Simulation summary

Within DFT-PBEsol, randomly placed Al atoms on Mo sites in Mo3Al (space group Pm-3n) (3.1 per 100 lattice sites, or 4% of the Mo sites) is found to have a density of 8.58 g/cm³ and a volume change from the perfect crystal with as many sites (uncertain by 0.5 points or more) of 0.2 %.

Within r2SCAN+rVV10, t-phase HfO2 (space group P42/nmc) with 9.38 cation% Ti (cell and ions relaxed to zero stress, single Hf29Ti3O64 SQS cell) (remark: the tetragonal cell is distorted, and is tetragonal only on average) is found to have a density of 9.976 g/cm³.

monoclinic (P21/c) HfO2 with In on 3.12% of the cation sites and Nb on 3.12% of the cation sites (stress-free, one quasi-random Hf30InNbO64 cell) was studied in r2SCAN+rVV10, where its density equals 9.986 g/cm³ and its effective polar phonon frequency equals 343 cm-1.

Within r2SCAN+rVV10, tetragonal (P42/nmc) Hf0.5Zr0.5O2 with Ge on 6.25% of the cation sites and uncompensated vacancies on 3.12% of the O sites (stress-free, one quasi-random Hf15Zr15Ge2O62 cell) is found to have a density of 8.090 g/cm³.